DFT (PBE) predicts that C1 Ga2 S1 (R3m) ([0001] axis strained uniaxially by -1%) has a lattice parameter a of 3.515 angstrom, a unit cell dimension c of 18.46 angstrom, a theoretical density of 4.628 g/cm3, a mean nearest-neighbour (NN) spacing of 2.082 angstrom, a distance from gallium to the closest atom in its first coordination shell of 1.960 angstrom and a longest Ga bond length in the first coordination shell of 2.059 angstrom.
DFT (r2SCAN) predicts that SrSnSi2 (P4/mmm) (at 0.5 GPa) has a lattice parameter a of 4.578 angstrom, a unit cell dimension c of 4.351 angstrom, a theoretical density of 4.780 g/cm3 and a mean nearest-neighbour (NN) spacing of 3.158 angstrom.